{"formula": "W3Si4", "sg": "I4/mmm", "xc": "r2SCAN, with independent particles", "k_film(365 nm)": 2.23, "thin-film refractive index (n) at λ = 365 nm": 3.85}
{"formula": "CaHfN2", "sg": "R-3m", "xc": "r2SCAN with the gap of HSE06, with independent particles", "k_film(365 nm)": 0.84, "thin-film refractive index (n) at λ = 365 nm": 2.93}
{"formula": "ZrPdSb", "sg": "Pnma", "xc": "r2SCAN, with independent particles", "k_film(365 nm)": 2.41, "thin-film refractive index (n) at λ = 365 nm": 2.63}
{"formula": "monoclinic Cr3Se4", "xc": "r2SCAN, with independent particles", "k_film(365 nm)": 1.44, "thin-film refractive index (n) at λ = 365 nm": 2.88}
{"formula": "Bi6GaO12", "sg": "R-3", "xc": "r2SCAN, with independent particles", "k_film(365 nm)": 0.47, "thin-film refractive index (n) at λ = 365 nm": 2.74}
{"formula": "TiW7", "sg": "P4/mmm", "xc": "r2SCAN, with independent particles", "k_film(365 nm)": 2.75, "thin-film refractive index (n) at λ = 365 nm": 3.17}
{"formula": "gamma-SrRh2As2", "xc": "r2SCAN, with independent particles", "k_film(365 nm)": 1.86, "thin-film refractive index (n) at λ = 365 nm": 2.34}
{"formula": "La2Pt3P", "sg": "Fmmm", "xc": "r2SCAN, with independent particles", "k_film(365 nm)": 2.34, "thin-film refractive index (n) at λ = 365 nm": 2.52}
{"formula": "Mn2CoSn3", "sg": "Cmmm", "xc": "r2SCAN, with independent particles", "k_film(365 nm)": 2.17, "thin-film refractive index (n) at λ = 365 nm": 2.30}
{"formula": "K2NiF4-type Sr2VO4", "xc": "r2SCAN, with independent particles", "k_film(365 nm)": 0.48, "thin-film refractive index (n) at λ = 365 nm": 2.52}
{"formula": "La3SiN4F", "sg": "Pnma", "xc": "r2SCAN with the gap of HSE06, with independent particles", "k_film(365 nm)": 0.02, "thin-film refractive index (n) at λ = 365 nm": 2.91}
{"formula": "Pr2BiTe", "sg": "I4_1/amd", "xc": "r2SCAN, with independent particles", "k_film(365 nm)": 1.73, "thin-film refractive index (n) at λ = 365 nm": 2.78}